DFT results

We ran the study of adsorption in HSE06+D4 (starting from r2SCAN's structures) on a (112)-oriented surface of Zr2Rh3Pd3 [Pmmm] and found that its E_ads of CO (HSE06+D4) is -2.72 eV.
We ran r2SCAN (on a learned potential's structures, which DFT didn't relax again where its forces were small, with any size correction from that potential's own relaxations) on RaSrV4N8 [P-31m] and found that its diffusion barrier of interstitial copper along the most favourable path is 0.608 eV.
When Tb2MnIr3 [P6_3/mmc] is calculated with r²SCAN, the shear modulus is 61 GPa and the elastic modulus (E) is 163 GPa.
When Ge2Te3 [C2/m] is calculated with r²SCAN, the shear modulus is 5 GPa and the elastic modulus (E) is 12 GPa.
We ran the study of a defect (r2SCAN, along one configuration coordinate) on Ta substituting for Te in Ba3Te2O9 [P6_3/mmc] and found that its FWHM of the defect emission band at 300 K is 0.74 eV and its Huang-Rhys factor of the defect is 25.7.
When lead arsenite [P2_1/c] is calculated with HSE, the calculated direct band gap is 3.93 eV.
When Ti3CBi [Cmcm] is calculated with r2SCAN+rVV10, the bulk modulus B is 126 GPa.
We ran r2SCANh on PbBe15Te8S8 [C2] and found that its calculated E_gap is 1.99 eV.